First-principles data

[r2SCAN on HSE06 geometries] α-quartz SiO2 (space group P3221), As on Si's site next to Ge on Si's site, charge 0, spin 1/2, about C1 symmetry, nucleus: Si with 4 O at 1.61 to 1.62 Å, 3.18 Å from the atom with the most spin (remark: this charge is never the stable one; the isotropic part lacks core polarization): isotropic hyperfine interaction with the ²⁹Si nucleus = -21.5 MHz, A_dip(²⁹Si) (A∥ = A_iso + 2A_dip) = -1.39 MHz
[HSE06 (partly with r2SCAN force constants) + T-matrix and Boltzmann transport] zincblende Ge0.5Si0.5, Ca_Si, ordered model, neutral, Ca relaxed off the site (remark: the same calculation in r2SCAN missed its lab check; rough, as its electronic state depends on the k-points; the real, disordered material conducts heat much less well; rough, as it relaxed to another structure than r2SCAN's; that move may be an artifact of one k-point; rough, as its distortion may be an artifact of one k-point): defect density required to reduce the lattice thermal conductivity by 10% at 300 K = 5.1e+17 cm⁻³, defect density required to reduce the lattice thermal conductivity by 50% at 300 K = 1.1e+19 cm⁻³
[transition-state theory on rev-vdW-DF2//r2SCAN+rVV10] AlN(0001) with a mixed 3:1 NH2:NH3 termination, one group on every top Al atom, dimethylbis(methylcyclopentadienyl)hafnium adsorbed, 1.00 nm² cell (remark: not checked against measurements; the polar slab has an unscreened field): Arrhenius parameter Ea of molecular desorption at 250 °C = 0.55 eV, log10 k_des (k_des in s⁻¹) for desorption of the intact molecule at 150 °C = 10.9, log10 k_des (k_des in s⁻¹) for desorption of the intact molecule at 250 °C = 12.2, log10 k_des (k_des in s⁻¹) for desorption of the intact molecule at 350 °C = 13.0
[HSE06 hybrid DFT] 4H-SiC, K_C, on the 2b site with 4 Si neighbours at a mean 1.88 Å: nearest-neighbour distance dNN of K (neighbour: Si), charge +5 = 2.56 Å, off-center distance of the K dopant, charge state +5 = 0.05 Å, nearest-neighbour distance dNN of K (neighbour: Si), charge +4 = 2.58 Å, off-center distance of the K dopant, charge state +4 = 0.03 Å, nearest-neighbour distance dNN of K (neighbour: Si), charge +3 = 2.60 Å, off-center distance of the K dopant, charge state +3 = 0.09 Å
[transition-state theory on r2SCAN+rVV10] Ge(100)-(2×1) with H-Ge-Ge-H surface dimers (one H per dimer atom), SnCl4 adsorbed, 1.28 nm² cell (remark: not checked against measurements): Arrhenius parameter Ea of molecular desorption at 250 °C = 0.34 eV, log10(A_des / s⁻¹) for molecular desorption at 250 °C = 16.0, log10 k_des (k_des in s⁻¹) for desorption of the intact molecule at 150 °C = 11.9, log10 k_des (k_des in s⁻¹) for desorption of the intact molecule at 250 °C = 12.7
[DFT-LDA] rutile TiO2 with 1 Sr for Ti and 2 F for O in 16 formula units, lowest arrangement found, stress-free, space group P1 (remark: not checked against measurements; the rutile cell can't hold a distortion that may lower it): computed electronic band gap = 1.9 eV
[r2SCAN meta-GGA] amorphous In-Ga-Zn oxide (In:Ga:Zn = 1:3:2), Ga atom (neighbours O at 1.81, 1.85 and 1.85 Å; H at 1.64 Å; nearest metal Ga at 3.06 Å; 1.64 Å from the defect) at an O vacancy holding two H (charge 0; as two H on metals; the missing O was bonded to 2 Ga and 1 Zn; nearest metals Ga at 1.7 Å, Zn at 2.0 Å, Ga at 2.0 Å, Ga at 3.1 Å and In at 3.4 Å) (remark: such values missed their lab check; a learned potential made the glass): C_Q (e²qQ/h) of ⁷¹Ga = 8.5 MHz, EFG tensor asymmetry = 0.24
[r2SCAN+rVV10//rev-vdW-DF2] AlF2I adsorbed on Al/Ir-terminated IrAl(110) (remark: the same calculation in rev-vdW-DF2 missed its lab check; a pose with a barely broken bond is lower; some starts fell apart, so it may be short-lived): energy of adsorption (negative = exothermic) = -2.95 eV, formation energy ΔEf with respect to solid aluminum and gaseous HF, HI and H2 = -6.42 eV
[scalar-relativistic CCSD(T)] an isolated pair of neutral Li and Ir atoms, lowest electronic state found, head-on collision, by centre-of-mass energy (remark: not checked against measurements; lacks spin-orbit coupling, which matters here): minimum internuclear distance at a collision energy of 1 eV = 1.556 Å, minimum internuclear distance at a collision energy of 3 eV = 1.424 Å, minimum internuclear distance at a collision energy of 10 eV = 1.196 Å, minimum internuclear distance at a collision energy of 30 eV = 0.970 Å, minimum internuclear distance at a collision energy of 100 eV = 0.735 Å
[PBEsol + defect scattering theory] Al3Ni (space group Pnma), Al vacancy, the 8d Al site (remark: not checked against measurements): direction-averaged residual resistivity per atomic percent in the dilute limit = 18.4 μΩ cm per at.%
[r2SCAN meta-GGA] a Ga dangling bond (backed by three N) near the interface of Si3N4 on the polar faces of GaN, 0.6 Å into the GaN from interface 1, the Ga face, (0001), of GaN against Si3N4, total charge +1, reaction: Ga-H + H on an anion → bare Ga + H2 (remark: one path at one site in one model; not checked against measurements): initial state energy (EIS) with respect to the isolated neutral DB, gaseous H2 and a hole at the GaN valence band edge = -0.97 eV, transition-state energy relative to an isolated neutral dangling bond, gas-phase H2 and a hole at the valence-band maximum of GaN = -0.70 eV, relative energy of the final state (zero = isolated neutral dangling bond + H2 gas + hole at EV of GaN) = -1.61 eV
[rev-vdW-DF2] bare anatase TiO2(101) slab, ordered monolayer of the amine C6H7N (R-NH2 → RNH2*, R = phenyl), 2.58 molecules per nm², 1 per cell (remark: not checked against measurements): energy change per molecule on reaction of the gas with the uncoated surface (negative if energy is released) = -1.38 eV, grafting energy per unit area from the vapour onto the ungrafted surface (negative = favourable) = -3.6 eV/nm²
[r2SCAN + T-matrix and Boltzmann transport] zinc-blende GaAs (space group F-43m), interstitial Al, charge +3, no free-carrier scattering, 1e20 defects/cm³ (remark: this method missed its lab check on dopants that give free carriers; the defect's scattering is probably a little low): kL (T = 200 K) = 37.4 W m⁻¹ K⁻¹, kL (T = 400 K) = 20.5 W m⁻¹ K⁻¹, kL (T = 600 K) = 14.2 W m⁻¹ K⁻¹
[r2SCAN meta-GGA] Ir (space group Fm-3m), under a constant hydrostatic pressure of 8 GPa, in tension along [111], other stresses relaxed, stress and strain counted from the hydrostatic state: enthalpy per atom at 1% tensile strain relative to zero strain = 3.1 meV/atom, enthalpy per atom at 2.5% tensile strain relative to zero strain = 18.6 meV/atom, enthalpy per atom at 5% tensile strain relative to zero strain = 69.3 meV/atom, enthalpy per atom at 7.5% tensile strain relative to zero strain = 145.5 meV/atom
[r2SCAN + T-matrix and Boltzmann transport] ZnInGaO4 (space group R3m), V_O, ordered model, (1 Ga + 3 Zn)-coordinated O site, charge +2, no free-carrier scattering, 1e20 defects/cm³ (remark: this method missed its lab check on dopants that give free carriers; the defect's scattering is probably a little low; the real, disordered material conducts heat much less well; a lower structure may have been missed; this charge state may not be the stable one): phonon thermal conductivity normal to the c-axis at 300 K = 19.9 W m⁻¹ K⁻¹, κL ∥ c at 300 K = 15.4 W m⁻¹ K⁻¹
[r2SCAN+rVV10] F-covered Cu(111) at a coverage of 18.2 F atoms/nm², starting from the clean surface, reaction 1/2 F2(g) → F(surface), 0.66 nm² cell (remark: this method missed its lab check; a rebuilt layer, which a real surface needn't reach): avg. reaction energy, zero to current coverage = -2.89 eV, average reaction energy from 13.7 per nm² to this coverage = -2.62 eV